{"formula": "the reaction Ni(Me-amd)2* → Ni(CH3NC(CH3)NCH2)(Me-amd)* + H* on Ni/Si-terminated NiSi(111) precovered with 2.6 Si per nm²", "case": "1.54 nm² cell, Me-amd: N,N'-dimethylacetamidinate", "xc": "harmonic transition-state theory on optB88-vdW//rev-vdW-DF2", "remark": "the same calculation in rev-vdW-DF2 missed its lab check on clean surfaces' barriers; the saddle has no imaginary mode on a rigid slab; DFT didn't follow the whole path; may be too fast, as any rise to the separated fragments isn't counted", "log10 of the fraction of gas-phase collisions with the surface that lead to reaction at 300 °C": 0.0}
{"formula": "hydrogen interstitial near the interface between orthorhombic Hf0.5Zr0.5O2(100) and amorphous SiO2", "case": "interface 2, 6.2 Å deep in orthorhombic Hf0.5Zr0.5O2, binds 1 O when in charge state +1 and 1 Hf + 1 Zr when in charge state -1", "xc": "DFT (r2SCAN)", "remark": "one site in one model; a metastable level in HSE06; the H stays a proton, with its electrons on the stack's own atoms; the same calculation in HSE06 missed its lab check", "Et − EV (0/-1, o-Hf0.5Zr0.5O2) [eV]": 1.71}
{"formula": "gaseous WOCl4(AsH3)", "case": "name: (arsine)tetrachlorooxotungsten", "xc": "CCSD(T)//ωB97X-D3(BJ)", "remark": "not checked against measurements", "first vertical ionization energy [eV]": 10.37, "vertical electron affinity (VEA) [eV]": 3.24, "adiabatic electron affinity [eV]": 3.53, "VDE of the anion [eV]": 3.69}
{"formula": "cubic Y2O3", "sg": "#206", "case": "Zr–Al complex (Zr(Y)–Al(Y)), energetically preferred configuration in each charge state", "xc": "DD-r²SCAN", "remark": "its two charges lie on unlike sites or axes; not checked against measurements", "(2+/+) CTL above the VBM [eV]": 1.45, "∂(ε(+2/+1) − E_VBM)/∂P [meV/GPa]": 14, "rate of change with pressure of EC − ET for the (+2/+1) level [meV/GPa]": 15}
{"formula": "wurtzite AlN", "sg": "P63mc", "case": "P on Al's site, net spin 1 μB at charge +1 and 0 μB at charge 0, in a metastable form at charge +1", "xc": "HSE06 + one-dimensional multiphonon theory", "remark": "one charge is never the lowest (negative U); depends on where the coupling is taken; such values missed their lab check badly, and real capture can be far faster", "σp (direct multiphonon, 300 K, q = 0) [cm²]": 3.7e-20, "σp (direct multiphonon, 150 K, q = 0) [cm²]": 2.7e-20, "σp (direct multiphonon, 450 K, q = 0) [cm²]": 8.7e-20, "Cp (300 K, direct multiphonon capture, defect charge q = 0 before capture) [cm³/s]": 3.4e-13, "thermal activation energy of σp near 300 K, hole capture by the defect in charge state 0 [eV]": 0.04}
{"formula": "Mn_Al at the CSL interface between NiAl(110) and wurtzite AlN(000-1) with N termination of the AlN", "case": "A = 0.93 nm² per solute, coincidence lattice of 8:11 surface meshes, azimuthal rotation 12.4°, AlN strained by 3.7% and -2.7%", "xc": "DFT (r2SCAN)", "remark": "not checked against measurements; an idealized interface, with no sites tried inside the AlN; the conductor would break within itself first; includes a transfer of charge that parted faces wouldn't have", "segregation energy at the AlN fracture surface relative to substitutional solute in bulk NiAl (negative if favourable) [eV]": -0.83}
{"formula": "InGaZnO4 (R3m) with Nb on 4% of the Ga sites (4.9×10²⁰ cm⁻³)", "case": "crystal with Ga and Zn in separate layers, periodic array of neutral dopants, at the undoped r2SCAN lattice, site symmetry m, no spin-orbit coupling", "xc": "DFT (r2SCAN)", "remark": "not checked against measurements", "centroid of the lowest Nb d-derived conduction-band level above the VBM [eV]": 3.10, "low-energy edge of the lowest niobium d level in the conduction band above the valence-band edge [eV]": 3.04, "lowest Nb d conduction-band resonance, upper edge above the VBM [eV]": 3.18, "percent occupancy of the lowest Nb d resonant level in the conduction band [%]": 0.0, "Nb contribution to the lowest Nb d level in the conduction band [%]": 60}
{"formula": "CHCHCCHCHCHCCH(ads) → CHCHCCHCHCHCC(ads) + H(ads) on the Rh(100) surface", "xc": "optB88-vdW//rev-vdW-DF2", "remark": "not checked against measurements", "reaction energy E_rxn, non-interacting separate adsorbates [eV]": 0.27}
{"formula": "amorphous Ga-Zn oxide (Ga:Zn = 1:1)", "case": "O atom (bonded to 2 Ga and 1 Zn; 2.96 Å from the defect) at an O vacancy holding one H (charge -1; as H on metal; the missing O was bonded to 1 Ga and 2 Zn; nearest metals Ga at 1.7 Å, Zn at 2.0 Å, Zn at 2.3 Å, Zn at 2.8 Å and Ga at 3.6 Å)", "xc": "HSE06 on r²SCAN geometries", "remark": "such values missed their lab check; a learned potential made the glass; it may ionize in a larger cell; metals trap two of the electrons", "C_Q(¹⁷O) [MHz]": 4.88}
{"formula": "hafnon (HfSiO4)", "case": "Ti–Si complex (Ti(Hf)–Si(Hf)), charge -1, spin 1/2, about Cs symmetry, nucleus: O with 1 Si at 1.63 Å, 1 Ti at 1.97 Å and 1 Hf at 2.17 Å, 1.97 Å from the atom with the most spin", "xc": "PBEsol on HSE06 geometries", "isotropic ¹⁷O HFCC [MHz]": 7.41, "axial component of the ¹⁷O hyperfine tensor, (A∥ − A_iso)/2 [MHz]": -2.07, "¹⁷O quadrupolar coupling constant CQ [MHz]": -2.35, "net spin within the atom's Voronoi cell [electrons]": 0.020}
{"formula": "bare amorphous Al2O3", "case": "recoil ejection of Al from the surface, outward normal impulse on the aluminum atom, bound to the surface via 4 oxygen neighbors and recessed 1.23 Å from the highest atom, 1.11 nm² simulation cell at 0 K", "xc": "r²SCAN molecular dynamics", "remark": "not checked against measurements; it probably comes clear as an ion, and the cost of making it neutral is counted; a learned potential made the glass; from the kinematics of one elastic head-on hit from behind, so not a sputtering threshold", "incident He ion energy Ei at which T_max reaches the recoil threshold [eV]": 42.4, "incident Ne ion energy Ei at which T_max reaches the recoil threshold [eV]": 19.5, "incident Ar ion energy Ei at which T_max reaches the recoil threshold [eV]": 19.8, "incident Kr ion energy Ei at which T_max reaches the recoil threshold [eV]": 25.9, "incident Xe ion energy Ei at which T_max reaches the recoil threshold [eV]": 33.8, "threshold electron energy for knock-on ejection [keV]": 197}
{"formula": "pyridine(ads) on the bare (110) facet of Nb", "case": "adsorbed as the whole molecule, 0.81 per square nanometre", "xc": "rev-vdW-DF2", "remark": "the same calculation in r2SCAN+rVV10 missed its lab check", "adsorption energy E_ads (negative = exothermic) [eV]": -3.08}
{"formula": "In-Ga-Zn oxide (amorphous, 3:2:1 metal atomic ratio)", "case": "O atom (bonded to 1 In, 2 Ga and 1 Zn; 3.33 Å from the defect) at interstitial H (charge +1; as a hydroxyl; nearest metals Ga at 2.4 Å, Zn at 2.5 Å, Ga at 2.8 Å, Zn at 2.9 Å and Ga at 3.1 Å)", "xc": "DFT (r2SCAN)", "remark": "not checked against measurements; a learned potential made the glass; without the cell's charged background, about 0.2 eV higher per unit of positive charge; with the core hole its sign may differ", "O 1s BE shift (initial state only) vs. mean O BE of the defect-free film [eV]": 0.26, "initial-state oxygen 1s core-electron binding energy minus that of the same atom without the defect [eV]": 0.18}
{"formula": "Si(110) slab with H atoms on the remaining surface sites", "case": "band of the Si-H stretch of SiH bonded to three Si (the lower in wavenumber of 2 such; one mode per cell) at the reacting site after the step H2O(g) → OH* + H* (at two bonded surface atoms (bare Si and bare Si)), slab model with a cell area of 1.3 nm²", "xc": "r²SCAN+rVV10", "remark": "not checked against measurements; the product may have lower forms", "absolute IR intensity A per cell (E-field perpendicular to the surface) [km/mol]": 18}
{"formula": "clean Pd(111) surface", "case": "surface Pd atom (bonded to 9 Pd, and to Si of the adsorbate; 0.1 Å above the adsorbate-free surface's top heavy atom; Pd-Pd 2.70 to 2.85 Å, Pd-adsorbate Si 2.25 Å) beside reacted SiH2Cl2 (split into Cl2Si (on Pd) and 2 × H (on Pd)), surface coverage 0.95 nm⁻²", "xc": "r²SCAN ΔSCF on r²SCAN+rVV10 geometries", "remark": "its lab check passed, but had no case like this; other products may be lower", "Pd 3d5/2 BE (vs. EF, one-point calibration to experiment) [eV]": 335.90, "Pd 3d5/2 binding energy shift relative to the substrate peak [eV]": 0.81, "Pd 3d5/2 CLS in the initial-state approximation, relative to the substrate peak [eV]": 0.23, "core-hole screening contribution to the Pd 3d5/2 BE shift relative to the substrate signal [eV]": 0.58}
{"formula": "bulk CdTe (F-43m) in which 1.56% of the tellurium sites are occupied by chlorine (impurity density 2.3×10²⁰ cm⁻³)", "case": "periodically repeated neutral impurity, at the pure host's r2SCAN+rVV10 lattice constants, SOC not included", "xc": "DFT (r2SCAN)", "remark": "not checked against measurements", "Fermi level position above the CBM [eV]": 0.726}